DFT results

Crystal  Method  Remark  Solute segregation energy from the preferred site in bulk iridium (negative for binding) [eV]
W diffusion within the Σ5 symmetric tilt grain boundary with (210) boundary plane and [001] tilt axis in fcc Ir  RPBE  the same calculation in r2SCAN missed its lab check  -0.10